Computed values

At the harmonic transition-state theory on rev-vdW-DF2 level, decomposition of adsorbed MoO(OH)I2 to adsorbed MoOI2 and adsorbed OH on the Mo(111) surface (remark: this method missed its lab check on barriers) shows a log10 k_f(200 °C) in s⁻¹ of 10.4, a log10 k_f(300 °C) in s⁻¹ of 11.0 and a log10 k_f(400 °C) in s⁻¹ of 11.4. According to harmonic transition-state theory on r2SCAN+rVV10//rev-vdW-DF2, the reaction SiCl4* → SiCl3* + Cl* on Si-terminated NiSi2(111) precovered with 5.2 CH2CHCH2 per nm² (simulation cell of 1.15 nm² in the surface plane) (remark: the same calculation in rev-vdW-DF2 missed its lab check on clean surfaces' barriers; the surface itself rearranges; the layer has a lower arrangement that the search missed; the search may have missed a lower arrangement of the layer; the barrier may be too low, as DFT didn't follow the whole path; may be too fast, as any rise to the separated fragments isn't counted) has a log10 k_f(200 °C) in s⁻¹ of -13.7, a log10 k_f(300 °C) in s⁻¹ of -9.0 and a log10 k_f(400 °C) in s⁻¹ of -5.7. According to harmonic transition-state theory on optB88-vdW//rev-vdW-DF2, SiClF* → SiF* + Cl* on the Mo/Si-terminated (110) surface of tetragonal MoSi2 (remark: the same calculation in rev-vdW-DF2 missed its lab check on barriers) has a log10 k_f(200 °C) in s⁻¹ of 11.4, a log10 k_f(300 °C) in s⁻¹ of 11.7, a log10 k_f(400 °C) in s⁻¹ of 11.9 and a log₁₀(k_−1/s⁻¹), reverse step, per site with θ = 1 for each reacting adsorbate, T = 300 °C of 9.2. According to harmonic transition-state theory on rev-vdW-DF2, the reaction Ru(cymene)(chd)* → Ru(cymene)* + chd* on Ru(10-15) (chd: 1,3-cyclohexadiene, cymene: p-cymene) (remark: this method missed its lab check on barriers; an adsorbate's ring lies on the surface, and has nearly left its metal) has a log10 k_f(200 °C) in s⁻¹ of 8.1, a log10 k_f(300 °C) in s⁻¹ of 9.1, a log10 k_f(400 °C) in s⁻¹ of 9.8 and a log₁₀(k_−1/s⁻¹), reverse step, per site with θ = 1 for each reacting adsorbate, T = 300 °C of 2.4. At the harmonic transition-state theory on r2SCAN+rVV10//rev-vdW-DF2 level, the reaction Al(acac)* → Al* + acac* on Al-terminated NiAl(100) (acac: acetylacetonate) (remark: the same calculation in rev-vdW-DF2 missed its lab check on barriers; DFT didn't follow the whole path) shows a log10 k_f(200 °C) in s⁻¹ of 7.1, a log10 k_f(300 °C) in s⁻¹ of 8.2, a log10 k_f(400 °C) in s⁻¹ of 8.9 and a log₁₀(k_−1/s⁻¹), reverse step, per site with θ = 1 for each reacting adsorbate, T = 300 °C of 2.8. According to harmonic transition-state theory on r2SCAN+rVV10//rev-vdW-DF2, the reaction SiH2I2* → SiHI2* + H* on Ni-terminated δ-Ni2Si(100) (axes b < a < c) precovered with 2.9 PF3 per nm² (1.05 nm² cell) (remark: the same calculation in rev-vdW-DF2 missed its lab check on clean surfaces' barriers; the layer rearranges into a higher form than its reference, and a lower one may exist; a pose with a barely broken bond is lower; an adsorbate has partly split; an adsorbed state may be short-lived; it may split as it lands) has a log10 k_f(200 °C) in s⁻¹ of 13.0, a log10 k_f(300 °C) in s⁻¹ of 13.1 and a log10 k_f(400 °C) in s⁻¹ of 13.1. According to harmonic transition-state theory on r2SCAN+rVV10//rev-vdW-DF2, the reaction Ir(acac)3* → Ir(acac)2* + acac* on Ir(111) precovered with 3.1 C2H5 per nm² (1.61 nm² cell, acac: acetylacetonate) (remark: the same calculation in rev-vdW-DF2 missed its lab check on clean surfaces' barriers; DFT didn't follow the whole path; may be too fast, as any rise to the separated fragments isn't counted) has a log10 k_f(200 °C) in s⁻¹ of -3.6, a log10 k_f(300 °C) in s⁻¹ of -0.8 and a log10 k_f(400 °C) in s⁻¹ of 1.2. According to harmonic transition-state theory on r2SCAN+rVV10//rev-vdW-DF2, RhF6(a) → RhF5(a) + F(a) on the Rh(111) surface with a preadsorbed boron density of 23.8 atoms/nm² (simulation cell of 1.01 nm² in the surface plane) (remark: the same calculation in rev-vdW-DF2 missed its lab check on clean surfaces' barriers; the surface itself rearranges; the layer rearranges into a lower form than its reference; an adsorbed state may be short-lived; the layer has a lower arrangement that the search missed; counts from the reactant's rearranged layer; the slab's lower magnetic state isn't used; may be too fast, as any rise to the separated fragments isn't counted) has a log10 k_f(200 °C) in s⁻¹ of 11.0, a log10 k_f(300 °C) in s⁻¹ of 11.3 and a log10 k_f(400 °C) in s⁻¹ of 11.5. At the harmonic transition-state theory on RPBE//rev-vdW-DF2 level, Ni(CO)2(a) → Ni(CO)(a) + CO(a) at the Al-terminated Ni2Al3(10-11) surface shows a log10 k_f(200 °C) in s⁻¹ of 4.2, a log10 k_f(300 °C) in s⁻¹ of 5.7, a log10 k_f(400 °C) in s⁻¹ of 6.8 and a log₁₀(k_−1/s⁻¹), reverse step, per site with θ = 1 for each reacting adsorbate, T = 300 °C of 11.7. According to harmonic transition-state theory on optB88-vdW//rev-vdW-DF2, the reaction MoCp2* → Mo(Cp)* + (Cp)* on Mo/N-terminated β-Mo2N(001) (remark: the same calculation in rev-vdW-DF2 missed its lab check on barriers; an adsorbate's ring lies on the surface, and has nearly left its metal) has a log10 k_f(200 °C) in s⁻¹ of 9.0, a log10 k_f(300 °C) in s⁻¹ of 10.0 and a log10 k_f(400 °C) in s⁻¹ of 10.6. According to harmonic transition-state theory on r2SCAN+rVV10//rev-vdW-DF2, Hf(NH2)Cl2* → Hf(HCl)(NH)Cl* on Hf/N-terminated HfN(100) (remark: the same calculation in rev-vdW-DF2 missed its lab check on barriers; the path's real top is probably higher; only an estimate, as no saddle converged) has a log10 k_f(200 °C) in s⁻¹ of -9.6, a log10 k_f(300 °C) in s⁻¹ of -5.3, a log10 k_f(400 °C) in s⁻¹ of -2.3 and a log10 of the reverse rate coefficient in s⁻¹ at 300 °C of 12.6. At the harmonic transition-state theory on rev-vdW-DF2 level, the surface reaction Si2Cl6* → SiCl2SiCl3* + Cl* over CoSi(100) (Co/Si termination) at a Me-amd coverage of 2.6 per nm² (1.56 nm² cell, Me-amd: N,N'-dimethylacetamidinate) (remark: this method missed its lab check on clean surfaces' barriers; the saddle has no imaginary mode on a rigid slab; may be too fast, as any rise to the separated fragments isn't counted) shows a log10 k_f(200 °C) in s⁻¹ of 11.3, a log10 k_f(300 °C) in s⁻¹ of 11.5, a log10 k_f(400 °C) in s⁻¹ of 11.7 and a log10 of the reactive sticking coefficient at 300 °C, neglecting site blocking by the layer of 0.0.